First-principles data

CrGe2S3 (Immm) was studied in LDA, where its density of states within about 0.2 eV of the Fermi level equals 0.259 states/eV per atom, its spin polarisation near the Fermi level equals 99.82 % and its largest spin moment on one atom equals 3.927 μB.
Within PBEsol, V3Ge (Pm-3n) (on the lattice of V3Sn) is found to have a density of states within about 0.2 eV of the Fermi level of 1.552 states/eV per atom.
In2Ga2N3Sb (P3m1) was studied in LDA, where its density of states within about 0.2 eV of the Fermi level equals 0.167 states/eV per atom.
Within r2SCAN, ordered Sn0.5Si0.5Ge2Pb (Amm2) (under biaxial strain of +1.5% in the (010) plane, other dimensions fixed) (remark: doubtful: the average over energy may be far from the value at the Fermi level itself, and can even change the other way) is found to have a density of states within about 0.2 eV of the Fermi level of 0.083 states/eV per atom.
ordered Ni3Ge0.5Si0.5 (P4/mmm) was studied in PBE (remark: doubtful), where its density of states within about 0.2 eV of the Fermi level equals 0.493 states/eV per atom.
Within WC, LaTiO2Se (P4/mmm) is found to have a density of states within about 0.2 eV of the Fermi level of 0.393 states/eV per atom.
ZrHf2NbN4 (Cmmm) (+2.4% uniaxial strain along [010]) was studied in LAK, where its density of states within about 0.2 eV of the Fermi level equals 0.357 states/eV per atom.
TiS2 (P-3m1) (+2.25% uniaxial deformation along [11-20]) was studied in GFN1-xTB (tight binding) (remark: doubtful: it relaxed to a cell whose proportions differ from the given one's by over 8%), where its density of states within about 0.2 eV of the Fermi level equals 0.393 states/eV per atom, its mean Fermi velocity equals 0.988 10⁵ m/s, its energy relative to the unstrained cell equals 3.024 meV/atom and its uniaxial stress, positive in tension equals 2.007 GPa.
Within PBEsol, HfTiTe4 (P-4m2) (remark: doubtful) is found to have a density of states within about 0.2 eV of the Fermi level of 0.354 states/eV per atom.
HfTe2 (P-3m1) was studied in rev-vdW-DF2, where its density of states within about 0.2 eV of the Fermi level equals 0.231 states/eV per atom, its mean Fermi velocity equals 4.171 10⁵ m/s, its shear modulus (Hill average) equals 19.88 GPa, its Young's modulus (Hill average) equals 48.34 GPa, its elastic constant C11 equals 82.69 GPa and its elastic constant C12 equals 16.68 GPa.
MoHgNSb (P3m1) was studied in PBEsol, where its density of states within about 0.2 eV of the Fermi level equals 0.496 states/eV per atom and its mean Fermi velocity equals 4.566 10⁵ m/s.
Within PBE, TiGeSi (Fdd2) ((001) biaxial strain, ε = -1.6%) is found to have a density of states within about 0.2 eV of the Fermi level of 0.353 states/eV per atom, an energy relative to the unstrained cell of 9.616 meV/atom and a mean in-plane stress, positive in tension of -6.502 GPa.
Within PBEsol, Ag3Cu3Al2 (Pm) is found to have a density of states within about 0.2 eV of the Fermi level of 0.275 states/eV per atom.
WMg (Cmmm) ((001) biaxial strain, ε = +1.5%) was studied in PBE, where its density of states within about 0.2 eV of the Fermi level equals 0.551 states/eV per atom, its mean Fermi velocity equals 4.973 10⁵ m/s, its energy relative to the unstrained cell equals 8.806 meV/atom and its mean in-plane stress, positive in tension equals 5.323 GPa.
Bi2Na (Fd-3m) was studied in PBE (remark: doubtful), where its density of states within about 0.2 eV of the Fermi level equals 0.642 states/eV per atom.
B2 YZn (Pm-3m) was studied in PBEsol, where its density of states within about 0.2 eV of the Fermi level equals 1.142 states/eV per atom, its mean Fermi velocity equals 2.912 10⁵ m/s, its Drude plasma energy (mean over directions) equals 4.132 eV and its resistivity times mean free path, ρλ (mean over directions) equals 10.25 10⁻¹⁶ Ω m².